We ran r²SCAN on an In atom (neighbours O at 2.06, 2.18, 2.20, 2.27 and 2.29 Å; nearest metal Zn at 2.92 Å; 2.08 Å from the defect) at an O vacancy (charge +1; the missing O was bonded to 2 In and 1 Ga; nearest metals In at 2.0 Å, Ga at 2.0 Å, In at 2.1 Å, Ga at 3.3 Å and Zn at 3.5 Å) in amorphous InGaZnO4 (cooled at 3 K/ps) (remark: a learned potential made the glass; it may ionize in a larger cell; this form is never the stable one in HSE06) and found that its atomic s spin population ρ<sub>s</sub> in the PAW sphere is 0.028 electrons, its on-site p spin magnetisation within the PAW radius is 0.022 electrons and its local d spin magnetization in the PAW sphere is 0.008 electrons.